Ir8Mg (I4/mmm), wavelength: 633, thickness: 10 by DFT-PBEsol -> b* (yellowness/blueness) 3, chroma in the L*a*b* color space 3, flat-surface absorptance averaged over the solar spectrum 25 %, visible light transmission (VLT) at 10 nm film thickness 12 %, width of the energy window where the principal components of Re ε differ in sign 0.00 eV, reflectance difference between polarizations at 633 nm 3 points
Zn2CuPd (Fm-3m), wavelength: 633, thickness: 10 by DFT-PBEsol -> b* (yellowness/blueness) 31, chroma in the L*a*b* color space 31, flat-surface absorptance averaged over the solar spectrum 18 %, visible light transmission (VLT) at 10 nm film thickness 63 %, width of the energy window where the principal components of Re ε differ in sign 0.00 eV, reflectance difference between polarizations at 633 nm 0 points
ZrHSe (R-3m), wavelength: 1064, thickness: 10 by DFT-r2SCAN -> b* (yellowness/blueness) -8, chroma in the L*a*b* color space 8, flat-surface absorptance averaged over the solar spectrum 62 %, visible light transmission (VLT) at 10 nm film thickness 42 %, width of the energy window where the principal components of Re ε differ in sign 0.00 eV, reflectance difference between polarizations at 1064 nm 5 points
W5SiB2 (I4/mcm), wavelength: 633, thickness: 10 by DFT-PBEsol -> b* (yellowness/blueness) 12, chroma in the L*a*b* color space 12, flat-surface absorptance averaged over the solar spectrum 32 %, visible light transmission (VLT) at 10 nm film thickness 26 %, width of the energy window where the principal components of Re ε differ in sign 0.00 eV, reflectance difference between polarizations at 633 nm 1 points
Al2Pd2Sr (I4/mmm), wavelength: 633, thickness: 10 by DFT-PBEsol -> b* (yellowness/blueness) 24, chroma in the L*a*b* color space 24, flat-surface absorptance averaged over the solar spectrum 25 %, visible light transmission (VLT) at 10 nm film thickness 53 %, width of the energy window where the principal components of Re ε differ in sign 0.00 eV, reflectance difference between polarizations at 633 nm 5 points
Al2GaPd2 (P-3m1), wavelength: 633, thickness: 10 by DFT-PBEsol -> b* (yellowness/blueness) 8, chroma in the L*a*b* color space 9, flat-surface absorptance averaged over the solar spectrum 41 %, visible light transmission (VLT) at 10 nm film thickness 30 %, width of the energy window where the principal components of Re ε differ in sign 0.00 eV, reflectance difference between polarizations at 633 nm 9 points
Pt4Pd3IrP (Cmcm), wavelength: 633, thickness: 10 by DFT-PBEsol -> b* (yellowness/blueness) 4, chroma in the L*a*b* color space 4, flat-surface absorptance averaged over the solar spectrum 29 %, visible light transmission (VLT) at 10 nm film thickness 17 %, width of the energy window where the principal components of Re ε differ in sign 0.00 eV, reflectance difference between polarizations at 633 nm 7 points
SrCdC4 (Fmmm), wavelength: 450, thickness: 10 by DFT-r2SCAN -> b* (yellowness/blueness) 9, chroma in the L*a*b* color space 9, flat-surface absorptance averaged over the solar spectrum 45 %, visible light transmission (VLT) at 10 nm film thickness 54 %, width of the energy window where the principal components of Re ε differ in sign 0.36 eV, reflectance difference between polarizations at 450 nm 29 points
LaCl (P63/mmc), wavelength: 633, thickness: 10 by r²SCAN+rVV10 -> b* (yellowness/blueness) 12, chroma in the L*a*b* color space 13, flat-surface absorptance averaged over the solar spectrum 40 %, visible light transmission (VLT) at 10 nm film thickness 54 %, width of the energy window where the principal components of Re ε differ in sign 0.89 eV, reflectance difference between polarizations at 633 nm 52 points
ZrICl (P3m1), wavelength: 633, thickness: 10 by PBE+D3 -> b* (yellowness/blueness) 10, chroma in the L*a*b* color space 12, flat-surface absorptance averaged over the solar spectrum 54 %, visible light transmission (VLT) at 10 nm film thickness 66 %, width of the energy window where the principal components of Re ε differ in sign 1.05 eV, reflectance difference between polarizations at 633 nm 25 points
PdCa2 (Pnma), wavelength: 300, thickness: 10 by DFT-r2SCAN -> b* (yellowness/blueness) 19, chroma in the L*a*b* color space 20, flat-surface absorptance averaged over the solar spectrum 35 %, visible light transmission (VLT) at 10 nm film thickness 56 %, width of the energy window where the principal components of Re ε differ in sign 0.00 eV, reflectance difference between polarizations at 300 nm 11 points
Al3AuLi2 (P3m1), wavelength: 300, thickness: 10 by DFT-PBEsol -> b* (yellowness/blueness) 1, chroma in the L*a*b* color space 2, flat-surface absorptance averaged over the solar spectrum 26 %, visible light transmission (VLT) at 10 nm film thickness 15 %, width of the energy window where the principal components of Re ε differ in sign 0.00 eV, reflectance difference between polarizations at 300 nm 2 points
RhMgSi (Pnma), wavelength: 633, thickness: 10 by DFT-PBEsol -> b* (yellowness/blueness) 6, chroma in the L*a*b* color space 8, flat-surface absorptance averaged over the solar spectrum 43 %, visible light transmission (VLT) at 10 nm film thickness 32 %, width of the energy window where the principal components of Re ε differ in sign 0.00 eV, reflectance difference between polarizations at 633 nm 16 points
Li6Cd5 (Ibam), wavelength: 633, thickness: 10 by DFT-PBEsol -> b* (yellowness/blueness) 4, chroma in the L*a*b* color space 4, flat-surface absorptance averaged over the solar spectrum 21 %, visible light transmission (VLT) at 10 nm film thickness 32 %, width of the energy window where the principal components of Re ε differ in sign 0.00 eV, reflectance difference between polarizations at 633 nm 11 points
CaPd2Ga2 (I4/mmm), wavelength: 633, thickness: 10 by DFT-PBEsol -> b* (yellowness/blueness) 17, chroma in the L*a*b* color space 17, flat-surface absorptance averaged over the solar spectrum 25 %, visible light transmission (VLT) at 10 nm film thickness 45 %, width of the energy window where the principal components of Re ε differ in sign 0.00 eV, reflectance difference between polarizations at 633 nm 7 points
Li4RhH4 (I4/m), wavelength: 633, thickness: 10 by DFT-PBEsol -> b* (yellowness/blueness) 11, chroma in the L*a*b* color space 11, flat-surface absorptance averaged over the solar spectrum 52 %, visible light transmission (VLT) at 10 nm film thickness 85 %, width of the energy window where the principal components of Re ε differ in sign 0.53 eV, reflectance difference between polarizations at 633 nm 60 points
Ni2CaSi2 (I4/mmm), wavelength: 633, thickness: 10 by DFT-PBEsol -> b* (yellowness/blueness) 7, chroma in the L*a*b* color space 8, flat-surface absorptance averaged over the solar spectrum 38 %, visible light transmission (VLT) at 10 nm film thickness 43 %, width of the energy window where the principal components of Re ε differ in sign 0.00 eV, reflectance difference between polarizations at 633 nm 4 points
Sn5Au4 (R3m), wavelength: 633, thickness: 10 by DFT-PBEsol -> b* (yellowness/blueness) 2, chroma in the L*a*b* color space 2, flat-surface absorptance averaged over the solar spectrum 19 %, visible light transmission (VLT) at 10 nm film thickness 18 %, width of the energy window where the principal components of Re ε differ in sign 0.00 eV, reflectance difference between polarizations at 633 nm 1 points
In5CaN2 (P-3m1), wavelength: 633, thickness: 10 by r²SCAN+rVV10 -> b* (yellowness/blueness) 8, chroma in the L*a*b* color space 8, flat-surface absorptance averaged over the solar spectrum 27 %, visible light transmission (VLT) at 10 nm film thickness 29 %, width of the energy window where the principal components of Re ε differ in sign 0.15 eV, reflectance difference between polarizations at 633 nm 13 points
Pt2ScLi (Fm-3m), wavelength: 633, thickness: 10 by DFT-PBEsol -> b* (yellowness/blueness) 20, chroma in the L*a*b* color space 21, flat-surface absorptance averaged over the solar spectrum 28 %, visible light transmission (VLT) at 10 nm film thickness 39 %, width of the energy window where the principal components of Re ε differ in sign 0.00 eV, reflectance difference between polarizations at 633 nm 0 points